DFT results

compound & symmetry & system & method & remark & result \\
\hline
vacuum-separated ZrO2 (010) slab containing 6 cation layers and constructed from the monoclinic structure (space group P21/c) & - & with 2 NH3 taken up on each face per 27 Å² cell & r2SCAN+rVV10 & not checked against measurements & mean bond length of O bound to 3 cations (at the surface) 2.14 Å; mean Bader charge of O bound to 3 cations (at the surface) -1.33 e; mean bond length of OH bound to 2 cations (at the surface) 2.21 Å; mean Bader charge of OH bound to 2 cations (at the surface) -0.73 e \\
the reaction RuSi(s) + RuCl4(g) → 2 Ru(s) + SiCl4(g) & - & - & optB88-vdW//rev-vdW-DF2 & this method missed its lab check, putting depositions too far uphill & electronic reaction energy -3.74 eV; reaction free energy with each gas at 1 bar (200 °C) -3.56 eV; reaction free energy with each gas at 1 bar (300 °C) -3.53 eV; reaction free energy with each gas at 1 bar (400 °C) -3.49 eV \\
the gas-phase dissociative ionization e⁻ + PdCp → Pd⁺ + Cp + 2 e⁻ & - & - & PBE0-D3(BJ)//ωB97X-D3(BJ) & not checked against measurements; a structure keeps a stray imaginary mode & thermochemical threshold energy at 0 K 10.15 eV \\
gas-phase bond fission of MoF2(OH) yielding MoF(OH) + F & - & - & ωB97M-V//ωB97X-D3(BJ) & not checked against measurements & bond dissociation energy at 0 K 5.51 eV \\
bare W(110) & - & ordered monolayer of the carboxylic acid C13H26O2 (R-COOH → RCOO* + ½ H2, R = dodecyl) & BEEF-vdW on rev-vdW-DF2 geometries & not checked against measurements; a small difference, which magnifies errors; at one density or more, a carboxylate has bent over, and binds through its carbon too; at one density or more, a packing with broken molecules is lower, so the layer may not last & reaction energy per added molecule (on going from 3.54 to 4.04 per nm², negative if favourable) -4.1 eV \\
tetragonal (P42/nmc) ZrO2 with Ca on 3.12% of the cation sites and compensating vacancies on 1.56% of the O sites & - & clamped to the polar phase's (001) plane at -2% biaxial strain, in its own lowest orientation, one quasi-random Zr31CaO63 cell & DFT (LDA) & the same calculation in r2SCAN+rVV10 missed its lab check & energy relative to the polar Pca21 film -17.6 meV per formula unit \\
Si32P4O74 supercell representing PSG with Si/P = 8 & - & reaction P-O + H2O → P-OH + H-O of one molecule with one P-O bond, at one 1.54 Å bond picked as typical, with the attacked P bonded to 4 O, and the leaving O to 1 P and 1 Si at an angle of 157° to the bond & transition-state theory on r2SCAN+rVV10 & not checked against measurements; the glass is a bond-switching model; other bonds change too; may be several orders of magnitude too high; the highest of 2 saddles; the H passes by way of another atom; a higher saddle may lie on the way; no tunnelling or back reaction & log10 of the rate per bond in s⁻¹ (in equilibrium with the gas at 1 bar, 25 °C) -16.8 \\
gas-phase ion-pair dissociation e⁻ + AsO2H → As(O)H⁺ (rearranged) + O⁻ + e⁻ & - & - & PBE0-D3(BJ)//ωB97X-D3(BJ) & not checked against measurements & thermochemical threshold energy at 0 K 10.28 eV \\
free-standing HfO2 slab (parent phase: polar orthorhombic Pca21, orientation: (001), cation layers: 6) & - & polar axis c, with 4 H2O taken up on each face and 1 × (H⁺ taken off on the positive face and H⁺ added on the negative face) per 26 Å² cell & r2SCAN on r2SCAN+rVV10 geometries & not checked against measurements; rough, as the bare film leaves this phase & energy change from the bare film (per cell, taking up H2O, negative if favorable) -8.377 eV \\
clean Pt(111) & - & reaction Si(nPr)(OMe)3 → Si(nPr)(OMe)2* + OMe* (Si(nPr)(OMe)3 = trimethoxy(propyl)silane), 1.07 nm² cell & rev-vdW-DF2//r2SCAN+rVV10 & r2SCAN+rVV10 missed its lab check on barriers; its electronic state is in doubt & activation barrier (from the adsorbed state) 0.76 eV; transition-state energy (relative to the separated reactants) -0.32 eV \\
Si & Fd-3m & cleavage along a (111) plane doped with P at Si sites, 1.95 P per nm² or 1 per 4 primitive cells of the plane, neutral cell, cut between atomic planes 2.36 Å apart & HSE06 on r2SCAN geometries & not checked against measurements; may depend on the slab's thickness; less certain, as the guest may lift the face's reconstruction & change in the relaxed work of separation per P atom (its segregation energy from the crystal to the new surface, negative if it embrittles) -1.50 eV; relative change in the relaxed work of separation (from the pure crystal's) -15.4 %; relaxed work of separation (both faces together) 2.59 J/m² \\
silicon vacancy on the Si/Zr-terminated (111) face of ZrSi in the CrB structure & - & ideal cut, lowest-energy termination & RPBE & not checked against measurements & effective formation energy (against the bulk, stoichiometric crystal at 300 °C) 2.03 eV \\
the gas-phase ion-pair formation e⁻ + phenol → OPh⁺ + H⁻ + e⁻ & - & - & CCSD(T)//ωB97X-D3(BJ) & not checked against measurements & thermochemical threshold energy at 0 K 11.54 eV \\
MoI2 adsorbed on Si-terminated tetragonal MoSi2(112) & - & - & rev-vdW-DF2 & - & shortest bond from adsorbate Mo to surface Si 2.48 Å; shortest bond from adsorbate Mo to surface Mo 3.23 Å; shortest bond from adsorbate I to surface Si 2.67 Å; longest Mo-I bond length within the adsorbate 2.89 Å \\
gas-phase dissociation MoCl5(SMe2)⁺ → MoCl4(SMe2)⁺ + Cl & - & - & ωB97M-V//ωB97X-D3(BJ) & not checked against measurements; far from the other functionals; a ground state's spin is unsure & dissociation energy at 0 K 1.11 eV \\
ZnCl⁺ + OH⁻ channel in the electron-impact ion-pair dissociation of gas-phase ZnCl(OH) & - & - & r2SCAN-D4//ωB97X-D3(BJ) & not checked against measurements & thermochemical threshold energy at 0 K 11.54 eV \\
amorphous In-Zn-O with In:Zn = 1:2 & - & O atom (bonded to 2 In and 2 Zn; to 2 In and 1 Zn without the defect; 3.24 Å from the defect) at interstitial H (charge -1; as a hydroxyl; nearest metals In at 2.6 Å, Zn at 2.7 Å, In at 2.8 Å, Zn at 2.8 Å and Zn at 2.9 Å) & DFT-r2SCAN & such values missed their lab check; a learned potential made the glass; metals trap two of the electrons, and in HSE06 such forms are almost never as stable as charge +1; includes a lasting rearrangement of the glass & quadrupole coupling C_Q of ¹⁷O 4.25 MHz; field-gradient asymmetry η 0.21 \\
reaction TiCpCl3* → Ti(cyclo[CCHCHCHCH])Cl3* + H* on Si-terminated C49-TiSi2(021) (axes a < c < b) & - & - & r2SCAN+rVV10//rev-vdW-DF2 & the same calculation in rev-vdW-DF2 missed its lab check; further bonds break past the saddle & activation barrier from the adsorbed reactant 1.05 eV; energy of the transition state relative to the gas-phase reactant 0.31 eV \\
single gas-phase pair of neutral Ti and Tl atoms & - & lowest electronic state found, head-on collision, by centre-of-mass energy & scalar-relativistic MP2 & not checked against measurements; lacks spin-orbit coupling, which matters here & distance of closest approach (at 1 eV) 2.133 Å; distance of closest approach (at 3 eV) 2.015 Å; distance of closest approach (at 10 eV) 1.746 Å; distance of closest approach (at 30 eV) 1.455 Å; distance of closest approach (at 100 eV) 1.145 Å \\
amorphous carbon-doped silicon oxide (SiCOH) with a methyl/Si molar ratio of two thirds (represented by Si27C18O45H54) & - & reaction Si-CH3 + HF → Si-F + CH4 of one molecule with one Si-CH3 bond, at one 1.83 Å bond picked for a low transition state, with the attacked Si bonded to 3 O and 1 C, and the leaving C to 3 H and 1 Si at angles of 109°, 110° and 113° to the bond & r2SCAN on r2SCAN+rVV10 geometries & not checked against measurements; the glass is a bond-switching model & energy of the molecule beside the bond before it reacts (relative to the free gas and the empty glass) -0.29 eV \\
the gas-phase ion-pair formation e⁻ + W(O)H → WH⁺ + O⁻ + e⁻ & - & - & r2SCAN-D4//ωB97X-D3(BJ) & not checked against measurements & thermochemical threshold energy at 0 K 13.94 eV \\
a-InGaZnO (In:Ga:Zn = 4:2:3) & - & Zn atom (bonded to 4 O; 3.29 Å from the defect) at an O vacancy (charge 0; the missing O was bonded to 1 In and 2 Ga; nearest metals Ga at 1.5 Å, In at 1.7 Å, Ga at 2.9 Å, In at 3.0 Å and Zn at 3.2 Å) & HSE06 on r2SCAN geometries & such values missed their lab check; a learned potential made the glass & quadrupole coupling C_Q of ⁶⁷Zn -31.3 MHz \\
gas-phase reaction GaCl2(OiPr) → GaCl(OiPr) + Cl & - & - & a collision-limit estimate on ωB97M(2)//PBE0-D3(BJ) & not checked against measurements & log10 of an upper bound on the high-pressure rate constant in s⁻¹ (200 °C) -28.9; log10 of an upper bound on the high-pressure rate constant in s⁻¹ (300 °C) -20.9; log10 of an upper bound on the high-pressure rate constant in s⁻¹ (400 °C) -15.3 \\
low-density a-InGaZnO4 model with ρ = 4.75 g·cm⁻³ & - & Zn atom (bonded to 4 O at 1.92 to 2.15 Å), defect-free, quenched sample 6 & HSE06 on r2SCAN geometries & such values missed their lab check; a learned potential made the glass & quadrupole coupling C_Q of ⁶⁷Zn 27.7 MHz \\